DFT results

| Formula | Symmetry | Case | Method | Remark | Result |
|---|---|---|---|---|---|
| ZrWCoSi₂ | I4̄m2 | - | HSE | doubtful | min. optical phonon freq. at Γ (imag. as negative) 128.6 cm-1 |
| InGa3P3As | R3m | -1.5% biaxial strain in the (0001) plane, other dimensions held | GGA-PBEsol | - | min. optical phonon freq. at Γ (imag. as negative) 39.57 cm-1 |
| ordered Al₀.₅Ga₀.₅P₀.₇₅As₀.₂₅ | P3m1 | - | r²SCAN | - | computed minimum direct band gap 1.813 eV |
| YScCSe | P-3m1 | - | HSE | - | atomic volume 18.2 Å^3/atom |
| Ti₂Se₃ | R3̄c | ε_biax = -0.5% in the (0001) plane | PBEsol+DMFT | - | computed band-gap energy 0.00 eV |
| CsKSn₂O₃ | C2 | - | GGA-PBEsol | - | atomic volume 23.3 Å^3/atom |
| Cs₂AuI | R3m | - | PET-MAD-S 1.6 (machine-learned potential) | - | ΔH_f -1.08 eV atom⁻¹ |
| CdZn₅S₄Se₂ | P3m1 | - | PBEsol+D3(BJ)+U | - | atomic volume 19.8 Å^3/atom |
| Ca₂SeH₂ | I4/mmm | - | GGA-PBEsol | - | ΔH_f -1.16 eV atom⁻¹ |
| BaGaSi | P6̄m2 | lattice parameters set to BaCuSi values | r2SCAN+D3(BJ) | - | computed band-gap energy 0.00 eV |
| K2NiF4-type barium orthostannate | - | ε_biax = -1.6% in the (001) plane | r2SCAN+rVV10 | - | computed band-gap energy 3.59 eV |
| RuRh2Ag | P3m1 | - | r²SCAN | - | atomic volume 14.5 Å^3/atom |